{"formula": "trigonal In2Sn7", "sg": "#162", "case": "ε_biax = +0.5% in the (0001) plane", "xc": "PET-OMAD-S (machine-learned potential)", "volume per atom [Å³ per atom]": 26.3}
{"formula": "trigonal HfS8Sn3", "sg": "#156", "xc": "HSEsol", "calculated direct band gap [eV]": 2.392}
{"formula": "Fe2Co3Ni4", "sg": "C2/m", "xc": "r2SCAN", "heat of formation [eV/atom]": -0.07}
{"formula": "orthorhombic Mg5Se4Te", "sg": "#71", "xc": "MACE-MPA-0 (machine-learned potential)", "heat of formation [eV/atom]": -1.14}